Calculated properties

Task: estimate the GGA-PBE result for SrGaAlTe4 (I222) (remark: doubtful).
Answer: calculated lowest direct band-gap energy E_dir 0.929 eV

Task: estimate the r²SCAN result for SnSi3C4 (Amm2, No. 38) (+0.8% strain applied along the [100] axis).
Answer: me* 0.29 m_e